Within DFT-r2SCAN, O_i in a-In-Ga-Zn-O (In:Ga:Zn = 3:1:2) (at a site where it rests at charge 0 as a peroxide ion, with O bonded to Ga at 1.95 Å, Zn at 2.38 Å, and O bonded to Zn at 1.98 Å, In at 2.40 Å, In at 2.50 Å) (remark: a learned potential made the glass; not checked against measurements, and a related check on crystals missed; the RPA puts such levels lower in energy; one site in one model; includes a lasting rearrangement of the glass) is found to have a (0/2-) transition level below the conduction band of 0.59 eV.

Within HSE06 (partly with r2SCAN force constants) + T-matrix and Boltzmann transport, Ge on C's site in 3C-SiC (F-43m) (charge +2, 2 unpaired electrons, no free-carrier scattering) (remark: the same calculation in r2SCAN missed its lab check on dopants that give free carriers; the defect's scattering is probably a little low; leaves out scattering by the defect's spin or reorientation; may not be converged in the phonon mesh; rough, as it's largely extrapolated to long waves; rough, as its electronic state depends on the k-points) is found to have a κ_lat(300 K) at a defect concentration of 1×10²¹ cm⁻³ of 70.9 W/m-K.

Interstitial Rh in α-Al2O3 (R-3c) (charge -1, atom: Al with 5 O at 1.77 to 2.13 Å and 1 Rh at 2.20 Å, 2.1 Å from the defect) was studied in r2SCAN ΔSCF (remark: such values missed their lab check, which had only other elements), where its change in aluminum 2p binding energy from its perfect-crystal value equals -1.33 eV, its initial-state Al 2p binding-energy shift with respect to the pristine crystal equals -0.89 eV and its final-state relaxation contribution to the Al 2p BE shift from the perfect-lattice value equals -0.44 eV.

An O atom (bonded to 4 In at 2.12 to 2.45 Å) in non-crystalline In–Ga–Zn oxide with [In]:[Ga]:[Zn] = 2:3:1 (quenched sample no. 2, free of defects) was studied in r2SCAN with semicore states (remark: such values missed their lab check; a learned potential made the glass), where its NQCC C_Q for ¹⁷O equals 2.92 MHz.

The Mn_Si defect in zinc blende Si0.5Ge0.5 (alloy with ordered site occupancy, spin-only moment 3 μ_B at charge state 0, 4 μ_B at charge state -1) was studied in HISS (remark: may be a broken-symmetry spin state; this method missed its lab check), where its (0/-) acceptor level above the valence band equals 0.48 eV and its (0/-) acceptor level below the conduction band equals 0.87 eV.

Within ωB97M-V/SMD//B3LYP-D4, the first transition state in the aqueous cleavage of the Si-N bond of Si(NH2)F2-NHSiH3 (a cluster model of silicon nitride) by F⁻ (3 further explicit waters, etchant at 1 mol/L, associative path; at this point: Si-O forms) is found to have a Wiberg index of the scissile Si–N bond to the leaving group of 0.82, a charge of the central Si in Knizia's intrinsic atomic orbital scheme of 1.92 e, an IAO atomic charge on the departing N atom of -1.21 e and a Wiberg bond index (WBI) for the incipient Si–O bond of 0.14.

CoCp(CO)2 adsorbed on bare amorphous InGaZnO4 (not dissociated, surface concentration 0.86E14 cm-2) was studied in ωB97M-V//r2SCAN+rVV10 (remark: not checked against measurements; one small patch, and a learned potential made the glass; a bond of the surface opens), where its adsorption energy, defined as E(adsorbate/surface) − E(surface) − E(free adsorbate) equals -2.34 eV.

Within r2SCAN+rVV10, wurtzite AlN co-doped with Mg (16.7% of cation sites) and Si (16.7% of cation sites) (σ = 0, Al32Mg8Si8N48 SQS (one configuration), homogeneous P reversal, wurtzite → h-BN-like → inverted wurtzite) (remark: not checked against measurements) is found to have an energy barrier for polarization reversal of 243.5 meV per formula unit, a total energy change on polarization reversal with the dopant configuration frozen of 1.0 meV per formula unit and a half of the polarisation reversal 2P_s along the c-axis of 134.5 μC cm⁻².